compound; symmetry; theory; electronic density of states near the Fermi level (within about 0.2 eV) [states/eV per atom]; average v_F [10⁵ m/s]
Cd₃In; R3̄m; PBE; 0.369; 10.04